DFT results

We ran DFT-r2SCAN on orthorhombic Zn(OH)Cl [#31] and found that its calculated bandgap energy is 3.16 eV.
When cubic Mg3Pd4As4 [#215] is calculated with DFT-r2SCAN, the cell volume per atom is 19.0 A^3/atom.
We ran DFT-HSE06 on rock-salt lead(II) telluride and found that its calculated direct gap E_g^dir is 1.15 eV. In the lab, it shows a smallest direct gap of 0.32 eV (rocksalt, 300 K, direct).
When tetragonal manganese dichloride (MnCl2) [#136] is calculated with r²SCAN+rVV10, the formation energy from the elements is -1.66 eV/atom. In experiments on MnCl2 (R-3m), the formation enthalpy is -115 kcal/mol (298 K).
When monoclinic arsenic(III) telluride (As2Te3) [#14] is calculated with r²SCAN, averaged at 300 K, the avg. m_h* is 0.68 m_0. In the lab, it shows a hole mass of 0.5 m_e (monoclinic, density-of-states).
When tetragonal ordered In0.25Al0.75Sb [#121] is calculated with r²SCAN+rVV10, the D_calc is 4.66 g/cm³, the energy above the convex hull of competing phases is 2 meV atom⁻¹ and the atomization energy per atom is 3.36 eV/atom.
When orthorhombic WO2F2·H2O [#31] is calculated with r²SCAN+rVV10, the highest Γ-point phonon frequency without LO–TO splitting is 3685 1/cm.
We ran DFT-r2SCAN on tetragonal Ni6SnSe2 [#107] and found that its cell volume per atom is 13.9 A^3/atom.
We ran a learned potential, harmonic, on a structure that the potential relaxed and DFT didn't on monoclinic LiH3SO5 [#9] and found that its lowest Γ-point optical phonon frequency from a machine-learned potential (negative if imaginary) is 28 1/cm, its highest Γ-point phonon frequency without LO-TO splitting (machine-learning potential) is 3104 1/cm, its lowest phonon frequency at cell-doubling wavevectors from a machine-learning potential (negative if imaginary) is 21 1/cm, its largest imaginary phonon frequency from a machine-learning potential (given as negative, 0 if none) is 0 1/cm, its maximum phonon frequency (machine-learning potential) is 3119 1/cm and its average vibrational frequency calculated with a machine-learned force field is 866 1/cm.
When tetragonal SrRh2Sb2 [#139] is calculated with r²SCAN+rVV10, the formation energy from the elements is -0.74 eV/atom.
When tetragonal Ca2YbIn2H2 [#139] is calculated with DFT-r2SCAN, the formation energy from the elements is -0.63 eV/atom.
We ran DFT-r2SCAN on Ac3ScO6 [P21/c] and found that its calculated bandgap energy is 4.50 eV.